Computed values

Crystal  Space group  Case  Theory  Remark  Q (V_Al mechanism, equilibrium, Pt-rich, from the most stable site) [eV]  Equilibrium E$_{a}$ for Al-vacancy-assisted diffusion from the ground-state site, Al-rich [eV]
platinum dialuminide (PtAl$_{2}$)  Fm-3m  solute Ga atoms, rich limits from the elemental reference phases or the onset of spontaneous vacancy formation, neglecting secondary compound phases  r²SCAN  this method missed its lab check  1.99  4.52